Crystal & Symmetry & System & Method & Work function [eV] & experimental value \\
\hline
WN & Pm-3m & (310) surface & r²SCAN & 4.18 & WN (phase not stated): work function = 5 eV \\
AlGa$_4$BeIr$_6$(001) surface & C2/m & - & r²SCAN & 5.08 & - \\
InTaRu$_2$(110) surface & Fm$\bar{3}$m & - & r2SCAN+rVV10 & 4.60 & - \\
Ti$_5$Si$_3$C(21$\bar{3}$0) surface & P6$_3$/mcm & - & r²SCAN & 4.62 & - \\
RuCo$_2$Sc$_8$(201) surface & C2/m & spin polarization neglected & r2SCAN+rVV10 & 3.02 & - \\
TaBaO$_3$(100) surface & Pm$\bar{3}$m & - & r2SCAN+rVV10 & 2.03 & - \\
Sc$_2$CsSi$_2$Te$_2$(10$\bar{1}$0) surface & P$\bar{3}$m1 & - & r²SCAN & 3.28 & - \\
NbGaSi & Cmcm & (101) surface & r²SCAN & 4.26 & - \\
TaTi$_2$AlN$_4$(10$\bar{1}$0) surface & P6$_3$/mmc & - & GGA-PBEsol & 3.39 & - \\
titanium monosulfide(11$\bar{2}$0) surface & P$\bar{6}$m2 & - & r²SCAN & 3.63 & - \\
Al$_2$Cd$_2$C(0001) surface & R$\bar{3}$m & - & r²SCAN & 4.20 & - \\
Ga$_2$Ru$_2$Th(111) surface & Fddd & - & r²SCAN & 3.46 & - \\
LaCo2Si2 & P21/c & (110) surface, no spin & r²SCAN & 3.00 & - \\
Al$_9$Mn$_3$Y$_2$(100) surface & Cmcm & - & r²SCAN & 4.05 & - \\
AuCu3-type Ga$_3$Ho(221) surface & - & - & r²SCAN & 3.83 & - \\
alpha-ZrSi & Pnma & (211) surface & GGA-PBEsol & 3.79 & - \\
Li2NbO3 & Immm & (001) surface & r²SCAN & 2.70 & - \\
AlMnTi(121) surface & Imma & - & r²SCAN & 4.22 & - \\
WPt2 & P63/mmc & (0001) surface & r²SCAN & 4.53 & - \\
ScAu2 & I4/mmm & (110) surface & r²SCAN & 4.25 & - \\
B2 RhY(111) surface & Pm$\bar{3}$m & - & r²SCAN & 3.28 & - \\
Ba2Th3CSb3 & P63/mcm & (10-10) surface & r²SCAN & 3.29 & - \\
AlInPtPd$_3$(120) surface & Pmn2$_1$ & - & r2SCAN+rVV10 & 4.82 & - \\
Al$_2$TiSi(001) surface & Pmma & - & r²SCAN & 3.82 & - \\